DFT results

| Compound | Symmetry | Theory | Remark | ω_max(Γ) [cm⁻¹] |
|---|---|---|---|---|
| CsGaH4 | F-43m | LDA | without LO-TO splitting | 1786 |